Q: What does N12 give for the magnesium niobium oxide MgNb2O5 [Cmcm, no. 63] (remark: doubtful: the gap is so narrow that the bands may be crossed or inverted)?
A: The theoretical minimum direct band gap is 0.134 eV.